Within DFT-r2SCAN, La2PdGa (Pmmn) is found to have a bulk modulus K of 58 GPa.
Within DFT-r2SCAN, monoclinic Fe₃Al₈ (C2/c, no. 15) is found to have a bulk modulus K of 114 GPa.
Within r2SCAN+rVV10, orthorhombic GeSi₂ (C222₁, no. 20) is found to have a bulk modulus K of 81 GPa.
Within DFT-r2SCAN, Li5Ba6Cu5CdGe4Si2S24 (P1) is found to have a bulk modulus K of 47 GPa.
cubic FeRh₂Zn (Fm-3m, no. 225) was studied in DFT-r2SCAN, where its bulk modulus K equals 210 GPa.
Within r2SCAN+U, triclinic La₇Mo₈O₂₄ (P1, no. 1) is found to have a bulk modulus K of 171 GPa.
Within r2SCAN+rVV10, Mg4TeSe3 (I-42m) is found to have a bulk modulus K of 47 GPa.
monoclinic Zr₅OsTe₃ (C2/m, no. 12) was studied in DFT-r2SCAN, where its bulk modulus K equals 73 GPa.
triclinic USc₆C₆ (P1, no. 1) was studied in DFT-r2SCAN, where its bulk modulus K equals 125 GPa.
monoclinic CuO₂ (P2₁/c, no. 14) was studied in r2SCAN+U+rVV10, where its bulk modulus K equals 123 GPa.
Within DFT-r2SCAN, NiTiN2 (I-42d) is found to have a bulk modulus K of 192 GPa.
cubic Mg₆VO₈ (Fm-3m, no. 225) was studied in r2SCAN+U, where its bulk modulus K equals 150 GPa.
tetragonal CuAlSi₂N₄ (I-4, no. 82) was studied in DFT-r2SCAN, where its bulk modulus K equals 236 GPa.
Within r2SCAN+rVV10, Hg4CdTeS4 (I-4) is found to have a bulk modulus K of 56 GPa.
Within DFT-r2SCAN, rhombohedral Zn₂InTaO₆ (R3, no. 146) is found to have a bulk modulus K of 164 GPa.
RbCu3Se2 (P-3m1) was studied in DFT-r2SCAN, where its bulk modulus K equals 19 GPa.
monoclinic SbAsO₄ (P2₁/m, no. 11) was studied in r2SCAN+D4, where its bulk modulus K equals 36 GPa.
rhombohedral LaCeN₂ (R-3m, no. 166) was studied in DFT-r2SCAN, where its bulk modulus K equals 128 GPa.
triclinic Nb₂MoO₈ (P1, no. 1) was studied in DFT-r2SCAN, where its bulk modulus K equals 140 GPa.
Within DFT-r2SCAN, orthorhombic SrLa₂Ge₂Si (Cmcm, no. 63) is found to have a bulk modulus K of 59 GPa.
monoclinic Li₂GdSiN₃ (C2/m, no. 12) was studied in r2SCAN+rVV10, where its bulk modulus K equals 81 GPa.
tetragonal Pd₁₁Se₁₀ (P4/mmm, no. 123) was studied in DFT-PBEsol, where its bulk modulus K equals 100 GPa.
Within DFT-r2SCAN, Ba7MgIr8F48 (P1) is found to have a bulk modulus K of 37 GPa.
AlO (P63/mmc) was studied in DFT-r2SCAN, where its bulk modulus K equals 71 GPa.
Within DFT-r2SCAN, orthorhombic Pd₁₃Tl₃ (Amm2, no. 38) is found to have a bulk modulus K of 153 GPa.
Within r2SCAN+rVV10, trigonal Mg₃In₆SnTe₆I₈ (P3m1, no. 156) is found to have a bulk modulus K of 20 GPa.
In experiments on AlP (F-43m), the bulk modulus is 95 GPa. B3 AlP was studied in DFT-r2SCAN, where its bulk modulus K equals 90 GPa.
Within r2SCAN+rVV10, tetragonal Ba₂ScZrSn₂ (P-4m2, no. 115) is found to have a bulk modulus K of 36 GPa.
rhombohedral Ti₃Re₂₃Si₃ (R3m, no. 160) was studied in DFT-r2SCAN, where its bulk modulus K equals 328 GPa.
orthorhombic CsInSe (Cmcm, no. 63) was studied in DFT-r2SCAN, where its bulk modulus K equals 22 GPa.
Within DFT-r2SCAN, monoclinic Nb₁₈N₁₉ (C2, no. 5) is found to have a bulk modulus K of 311 GPa.
Within r2SCAN+rVV10, Sr4Au7 (R-3m) is found to have a bulk modulus K of 55 GPa.